Calculated properties

formula & method & remark & decadic logarithm of the reaction rate constant in cm³ per molecule per second at 100 °C in the high-pressure limit & decadic logarithm of the reaction rate constant in cm³ per molecule per second at 200 °C in the high-pressure limit & decadic logarithm of the reaction rate constant in cm³ per molecule per second at 300 °C in the high-pressure limit & decadic logarithm of the reaction rate constant in cm³ per molecule per second at 400 °C in the high-pressure limit \\
\hline
metathesis reaction WOF$_{4}$ + Al(C$_{2}$H$_{5}$)$_{3}$ → WO(C$_{2}$H$_{5}$)F$_{3}$ + Al(C$_{2}$H$_{5}$)$_{2}$F in the gas phase & transition-state theory with Eckart tunneling on PW6B95-D3(BJ)//ωB97X-D3(BJ) & not checked against measurements; overstated, as the saddle lies below the reactants & -10.4 & -11.4 & -12.0 & -12.5 \\